First-principles data

RbCuTe2 (P4/nmm, No. 129), (102)-oriented surface; r2SCAN+rVV10; work function Φ: 4.3 eV
Fe2Ni9Cu (P4/mmm, No. 123); DFT-r2SCAN; theoretical band gap: 0.0 eV